Crystal; Space group; System; Theory; Remark; Result
CaTi₂Pt₂; I4/mmm; -; HSE06 hybrid DFT; -; E_f -0.88 eV per atom
CsCl-type KH; Pm-3m; +1.2% biaxial strain in the (001) plane; PET-OMat-S+D3(BJ) (machine-learned potential); -; "energy difference ΔE with respect to the unstrained lattice 0.950 meV atom⁻¹; average in-plane stress (tensile positive) 0.655 GPa"
MgCd₃O₄; P4̄3m; -; MACE-MPA-0 (machine-learned potential); without LO-TO splitting; top zone-centre optical mode 478 cm^-1
Ba₂PtO₄; Pbam; -; HSE06 hybrid DFT; -; E_f -1.74 eV per atom